Simulation summary

We ran DFT (r2SCAN) on Sr2Bi2O7 (space group Imma) (-2.4% uniaxial strain along [001], other dimensions held) and found that its elastic strain energy is 5.625 meV/atom and its stress along the uniaxial loading direction (positive for tension) is -5.058 GPa.

When LaOsSi3 (space group I4mm, No. 107) (-1% biaxial strain in the (001) plane) is calculated with PET-OMat-S (machine-learned potential), the elastic strain energy is 2.464 meV/atom and the average of the two in-plane principal stresses (tension taken as positive) is -2.132 GPa.

When GaAl2N3 (space group I-4m2, No. 119) (+2.4% uniaxial strain along [100], other dimensions held) is calculated with PET-OMat-S (machine-learned potential), the elastic strain energy is 7.090 meV/atom and the stress along the uniaxial loading direction (positive for tension) is 8.468 GPa.

We ran PET-OMat-S (machine-learned potential) on Ca6ZrSe8 (space group Fm-3m, No. 225) (+2.4% biaxial strain in the (111) plane, other dimensions held) and found that its elastic strain energy is 9.374 meV/atom and its average of the two in-plane principal stresses (tension taken as positive) is 2.165 GPa.

When KRbLaYTe4 (space group P2/m, No. 10) (+1.6% biaxial strain in the (001) plane) is calculated with DFT (r2SCAN), the elastic strain energy is 3.411 meV/atom and the average of the two in-plane principal stresses (tension taken as positive) is 0.868 GPa.

When zincblende BN (+3.6% uniaxial strain along [001]) is calculated with PET-OMAD-S (machine-learned potential), the elastic strain energy is 15.14 meV/atom and the stress along the uniaxial loading direction (positive for tension) is 23.49 GPa.

When ordered CsO4I0.5Br0.5 (space group I-4m2, No. 119) (+0.5% biaxial strain in the (001) plane) is calculated with DFT-PBEsol, the elastic strain energy is 0.090 meV/atom and the average of the two in-plane principal stresses (tension taken as positive) is 0.136 GPa.

We ran hybrid DFT (HSE06) on Cr2Co (space group Fd-3m, No. 227) (-1% biaxial strain in the (111) plane) and found that its elastic strain energy is 3.756 meV/atom and its average of the two in-plane principal stresses (tension taken as positive) is -5.393 GPa.